Calculated properties

2-atom Rh cluster on the bare, p(2×2)-reconstructed Ge(100) surface with buckled dimers, lowest-energy motif found, surface reactions not excluded | HSE06+D3(BJ)//r2SCAN+rVV10 (remark: the same calculation in r2SCAN+rVV10 missed its lab check; may include a change of the surface itself; an atom lies within the surface; it reacts with the surface, and a lower structure may well be missing) | cluster binding energy per atom with respect to atoms in vacuum (> 0 if bound): 4.81 eV